Simulation summary

At the PBEsol level, the band of the O-H stretch of weakly hydrogen-bonded OH bonded to Si (one mode per cell) at the reacting site after the step O-SiMe3* + Sn(NMe2)4 → O-Sn(NMe2)3* + SiMe3(NMe2) (earlier: SiMe3(NMe2) binds at O-H and loses NMe2 as HNMe2) on α-cristobalite SiO2(101) surface with 4.9 single silanol groups per nm² (1.6 nm² cell) (remark: not checked against measurements; the product may have lower forms) shows an out-of-plane IR intensity per cell of 3.0 km/mol.
At the PBEsol on HSE06 geometries level, a V_{O}-Sr_{Hf} pair in monoclinic HfO2 (charge +1, spin 1/2, on the O site with 3 Hf at a mean 2.08 Å, about C1 symmetry, nucleus: Hf with 7 O at 2.06 to 2.24 Å, 3.54 Å from the atom with the most spin) (remark: this charge is never the stable one; the isotropic part lacks core polarization) shows a ¹⁷⁷Hf Fermi contact hyperfine interaction of -6.66 MHz and an axial part (A∥ − A_iso)/2 of the ¹⁷⁷Hf hyperfine tensor of -0.18 MHz.